Calculated properties

[vdW-DF-cx] ordered WSe0.5Te1.5 (Pm, no. 6), two-dimensional crystal, 2 layers (remark: doubtful): work function φ = 4.81 eV
[GGA-PBEsol] Ag, (0001)-oriented film, about 7 Å thick, with Pd for the outermost Ag: work function φ = 5.41 eV
[GGA-PBEsol] PtIrGeSi (Pmn2_1, no. 31), (100) surface, 7.2 Å film: work function φ = 4.90 eV
[r2SCAN meta-GGA] α-Zr, (11-20) surface, 8.0 Å film: work function φ = 3.07 eV; vs expt.: Zr (P63/mmc): work function 4.1 eV (thermionic emission)
[SCAN] Bi2Se3, Cl substituting for Se (6-fold site) in a sheet, under +1% of biaxial strain in its plane, 4.76% Cl: work function φ = 4.43 eV
[r2SCAN meta-GGA] MnP (Pnma, no. 62), (100) surface, 7.8 Å film (remark: doubtful): work function φ = 4.97 eV
[DFT-LDA] Cu2Sb-type MnAlGe (P4/nmm), (100) surface, 7.7 Å film: work function φ = 4.58 eV
[PBE+D3(BJ)] Cd2AsBr (R3m, no. 160), two-dimensional crystal, 1 layer (remark: doubtful): work function φ = 4.52 eV
[GGA-PBEsol] CrB (Cmcm, no. 63), (001) surface, 21.7 Å film: work function φ = 4.82 eV; vs expt.: CrB (Cmcm): work function 3.03 eV (298 K)
[GGA-PBE] CrSi2-type Sn2Hf, (0001) surface, 5.1 Å film: work function φ = 3.86 eV
[RPBE] karelianite (V2O3), (0001) surface, 4.7 Å film: work function φ = 3.05 eV; vs expt.: V2O3 (R-3c): work function 4.9 eV (average for clean surface)
[DFT-LDA] Re2TaTi (Fm-3m, no. 225), (110) surface, 8.9 Å film: work function φ = 4.97 eV
[r2SCAN meta-GGA] MoSi2, (100)-oriented film, about 8 Å thick, with W for the outermost Mo: work function φ = 5.03 eV
[GGA-PBE] GeP, neutral antisite Ge on the P sublattice (GeP) (site 3 of 3) in a sheet, 36-atom cell: work function φ = 5.60 eV
[WC] gamma′-Co3Ta, (111) surface, 4.1 Å film: work function φ = 4.85 eV
[LDA+SOC] LaLuTe6, two-dimensional crystal, under +2.4% of biaxial strain in its plane: work function φ = 5.24 eV
[GGA-PBE] HfZrTaS6, sheet: work function φ = 5.20 eV
[vdW-DF-C09] Sc2BC2, (110)-oriented film, about 9 Å thick, with Li for the outermost Sc: work function φ = 4.77 eV
[GGA-PBEsol] fluorite-type Al2Pt, (110) surface, 4.2 Å film: work function φ = 4.57 eV
[GGA-PBE] delta-Ni2Al3, (0001) surface, 19.6 Å film: work function φ = 4.24 eV
[DFT-LDA] As, Ge on a lattice site (GeAs) in a sheet, 1 in 32 (remark: doubtful): work function φ = 4.47 eV
[GGA-PBEsol] SnTaS4, substitutional Y on the Ta site (YTa) in a sheet, 1 in 6: work function φ = 5.55 eV
[GGA-PBEsol] ordered Cs0.25Rb0.75 (Fm-3m, no. 225), (110) surface, 16.0 Å film: work function φ = 2.24 eV
[DFT-LDA] rutile VO2 (P4_2/mnm, no. 136), (100) surface, 4.5 Å film: work function φ = 5.83 eV; vs expt.: VO2 (P21/c): work function 4.81 eV